crystal	space group	system	method	remark	result	experimental value
lanthanum manganese nitride La3Mn2N5	Immm	-	DFT-r2SCAN	-	bulk modulus K 149 GPa	-
V3CS2	R-3m	double counting: fixed, bands: pbesol, kelvin: 600	PBEsol+DMFT at 600 K with a fixed double counting, paramagnetic	-	calculated paramagnetic-phase band gap from dynamical mean-field theory 0.0 eV; correlation-induced mass enhancement calculated with DMFT 2.85; linear specific-heat coefficient γ (DMFT, per f.u.) 31.3 mJ/(mol K²); max. long-lived local moment m_z (DMFT, PM phase) 1.77 Bohr magnetons; maximum instantaneous local moment along a single axis (DMFT) 2.42 Bohr magnetons	-
Lu4FeSbO10	P2_1/c	-	r²SCAN+U	-	crystallographic density D_x 8.18 g/cm3; energy relative to the most stable decomposition products 85 meV atom⁻¹	-
manganese aluminum germanide MnAl3Ge	Cm	-	DFT-r2SCAN	-	largest atomic magnetic moment 3.34 Bohr magnetons; saturation magnetization 0.00 T; abs(P(E_F)) 0.00 %; E(lowest non-FM order) − E(FM) -83 meV per magnetic atom	-
MoNi4P	C2/m	-	DFT-r2SCAN	the magnetic order is undecided	largest atomic magnetic moment 0.61 Bohr magnetons; saturation magnetization 0.16 T; abs(P(E_F)) 13 %; E(lowest non-FM order) − E(FM) 3 meV per magnetic atom	-
iron cobalt nitride Fe3CoN	Pm-3m	-	DFT-r2SCAN	-	crystallographic density D_x 7.45 g/cm3; energy relative to the most stable decomposition products 137 meV atom⁻¹; cohesion energy 4.72 eV per atom; density of states at the Fermi level 0.96 per eV per atom	-
SbO2F	P2_1/c	-	DFT-r2SCAN	-	E_f -1.7 eV per atom	-
siderotil (FeSO4·5H2O)	-	(11-1) slab	r²SCAN+rVV10	-	surface energy per unit area 0.4 J/m2	-
hexagonal Co2Ge	P6_3/mmc	-	DFT-r2SCAN	-	crystallographic density D_x 9.16 g/cm3; energy relative to the most stable decomposition products 138 meV atom⁻¹; cohesion energy 4.38 eV per atom; density of states at the Fermi level 0.62 per eV per atom	density = 8.91 g/cm³ (hexagonal)
lithium thallium bromide LiTlBr4	P2_1/c	-	DFT-r2SCAN	-	electronic contribution to the dielectric constant from r2SCAN 3.97	-
InVO4	Pban	(121) surface	DFT-r2SCAN	perhaps lowered by a distortion	surface energy per unit area 0.6 J/m2	-
HfTi3Fe2Pd3Sn4	P42mc	(100) surface	DFT-r2SCAN	-	surface energy per unit area 1.7 J/m2	-